Simulation summary

CH3CH(CH3)OH adsorbate on Ir(111) with a preadsorbed Me-amd density of 2.5 nm⁻², 1.61 nm² cell, Me-amd: N,N'-dimethylacetamidinate; rev-vdW-DF2; total net Bader charge summed over the adsorbate atoms: -0.08 e; work function change upon adsorption, ΔΦ: 0.20 eV; highest adsorbate normal-mode frequency (harmonic approximation): 3295 cm⁻¹
H atom adsorbed on Rh(211) at a C precoverage of 7.5 nm⁻², 1.07 nm² surface supercell; rev-vdW-DF2 (remark: the surface itself rearranges; the search may have missed a lower arrangement of the layer; may include a further rebuilding of the surface); total net Bader charge summed over the adsorbate atoms: -0.20 e; work function change upon adsorption, ΔΦ: 0.04 eV; highest adsorbate normal-mode frequency (harmonic approximation): 1155 cm⁻¹
Mo(PhEt)2 adsorbed on Mo(110) precovered with 4.6 H per nm², 1.75 nm² cell, PhEt: ethylbenzene; rev-vdW-DF2; total net Bader charge summed over the adsorbate atoms: -0.65 e
CH2CH(CH2)N adsorbed on Al-terminated NiAl(100); rev-vdW-DF2; total net Bader charge summed over the adsorbate atoms: -2.76 e; work function change upon adsorption at one adsorbate per 1.0 nm²: 0.01 eV; highest adsorbate normal-mode frequency (harmonic approximation): 2968 cm⁻¹
CH3CH2O adsorbed on the (0001) surface of ruthenium precovered with 1.3 dmpd per nm², 1.59 nm² cell, dmpd: 2,4-dimethylpentadienyl; rev-vdW-DF2; total net Bader charge summed over the adsorbate atoms: -0.51 e; work function change upon adsorption, ΔΦ: -0.24 eV; highest adsorbate normal-mode frequency (harmonic approximation): 3001 cm⁻¹